Q: What does r2SCAN with HSE06 band edges give for La_C in CN4Si2 (Aea2) (remark: a further charge may be stable; the carriers may be the host's own; a charge may not be stable; this method missed its lab check)?
A: The lowest stable charge state q is -2 e.

Q: What does HSE06 give for Re_Al in Al7BN8 (Cm) (ordered-alloy cell, site 4b, N coordination number 4, mean interatomic distance to these N atoms 1.90 Å) (remark: a charge may not be stable; the carriers may be the host's own)?
A: The lowest stable charge state q is -3 e.

Q: What does r2SCAN+rVV10 with HSE06 band edges give for Fe_Mg in ordered Mg0.5Zn0.5Se (P-4m2) (atomically ordered alloy) (remark: a charge may not be stable; this method missed its lab check)?
A: The lowest stable charge state q is -1 e.

Q: What does HSE06 give for B_i in ordered Mg0.125Zn0.875Se (F-43m) (atomically ordered alloy) (remark: a lower state may be missing; this method missed its lab check)?
A: The lowest stable charge state q is -1 e.